DFT results

low-density amorphous InGaZnO4 (5.53 g/cm³), O atom (bonded to 1 In and 2 Zn; 3.52 Å from the defect) at interstitial H (charge -1; as a hydroxyl; nearest metals Zn at 2.4 Å, Zn at 2.5 Å, Zn at 2.7 Å, In at 3.2 Å and Ga at 3.3 Å)
functional: HSE06 on r2SCAN geometries
remark: such values missed their lab check; a learned potential made the glass; it may ionize in a larger cell; metals trap two of the electrons, and in HSE06 such forms are almost never as stable as charge +1; includes a lasting rearrangement of the glass
¹⁷O quadrupole coupling C_Q (eQV_zz/h): 5.80 MHz